Simulation summary

r²SCAN+rVV10 run on Rb3Sb2Br9 [P-3m1], (10-11) face, half a layer of Br termination above RbBr finished: isotropic surface stress f (tensile positive) = 0.1 N/m
r2SCAN run on Zr2Ga [I4/mcm], (101) face, Zr termination above Ga finished: isotropic surface stress f (tensile positive) = 1.8 N/m
r²SCAN+rVV10 run on Sc5Te4 [I4/m], (310) face, Te termination above Sc, Te and Sc finished: isotropic surface stress f (tensile positive) = 0.2 N/m
r²SCAN+U run on CaMoO3 [P21/c], (010) face, 2 O termination above O finished: isotropic surface stress f (tensile positive) = 1.9 N/m